Q: What does DD-PBE0 on HSE06 geometries give for F on O's site next to a vacancy of Sn in rutile SnO2 (P42/mnm) (charge -2, spin 1/2, about C1 symmetry, nucleus: Sn with 6 O at 2.03 to 2.07 Å, 3.95 Å from the atom with the most spin) (remark: the isotropic part lacks core polarization)?
A: The isotropic ¹¹⁹Sn hyperfine coupling constant A_iso is 21.2 MHz and the anisotropic ¹¹⁹Sn hyperfine coupling constant b (A∥ = a + 2b) is -0.30 MHz.